First-principles data

Compound & Symmetry & System & Method & Remark & Highest Γ-point phonon frequency [cm-1] & experiment \\
\hline
La2ZrN2S2 & P-6m2, hexagonal & - & MACE-MPA-0 (machine-learned potential) & without LO-TO splitting & 316 & - \\
HfTiC2 & P4/mmm, tetragonal & - & MACE-MPA-0 (machine-learned potential) & without LO-TO splitting & 609 & - \\
Al2NP & P3m1 & - & LDA & without LO-TO splitting & 658 & - \\
MoCo2 & Fd-3m, cubic & - & PBEsol & without LO-TO splitting & 416 & - \\
Ba2HfZrO6 & P4/mmm & -2.4% biaxial strain in the (110) plane & PBEsol & without LO-TO splitting & 823 & - \\
cubic NbC & - & +2.25% biaxial strain in the (001) plane & MEAM (force field) & without LO-TO splitting & 573 & unstrained NbC (Fm-3m): zone-centre TO phonon = 17 THz (zone-centre optical mode, TO and LO not distinguished) \\
antiperovskite La3InN & - & -3% biaxial strain in the (001) plane & r²SCAN & without LO-TO splitting & 341 & - \\
Pt2CuAl & P4/mmm & +3.6% uniaxial strain along [001] & LDA & without LO-TO splitting & 260 & - \\
NaBrF & I4/mmm, tetragonal & - & PET-MAD-S 1.6+D3(BJ) (machine-learned potential) & without LO-TO splitting & 363 & - \\
Ta4VCN4 & Cm & - & PET-MAD-S 1.6 (machine-learned potential) & without LO-TO splitting & 745 & - \\
Hg2Be5S6Te & R3m & - & PET-OMat-S (machine-learned potential) & without LO-TO splitting & 629 & - \\
C & Fd-3m & -3% uniaxial strain along [001], other dimensions held & LCBOP (force field) & without LO-TO splitting & 1271 & unstrained C (diamond, Fd-3m): highest zone-centre phonon = 1332 cm⁻¹ (single crystal, T2g, Raman) \\
ScPb2NbO6 & Amm2, orthorhombic & +2% biaxial strain in the (001) plane & PBEsol & without LO-TO splitting & 691 & - \\
SrGdCuO4 & I4mm, tetragonal & - & MACE-MPA-0 (machine-learned potential) & without LO-TO splitting & 621 & - \\
MgGeN2 & P3m1, trigonal & at 12 GPa & PBEsol & without LO-TO splitting & 867 & - \\
Bi2RuFeO6 & R3 & - & MACE-MPA-0 (machine-learned potential) & without LO-TO splitting & 394 & - \\